| compound | system | theory | remark | monolayer 2D elastic constant C11 [N/m] | monolayer 2D elastic constant C12 [N/m] |
|---|---|---|---|---|---|
| antiparallel bilayer PtSe$_2$ sliding from AbC AcB to AbC BaC stacking | stacking sequence read from the bottom up, capital letters denote anions | r²SCAN+rVV10 | not checked against measurements | 81.9 | 22.9 |